Simulation summary

At the r²SCAN level, tetragonal TaMo8 intermetallic [I4/mmm, tetragonal] (under 3 GPa pressure) (remark: without LO-TO splitting) shows a top zone-centre optical mode of 284 cm^-1.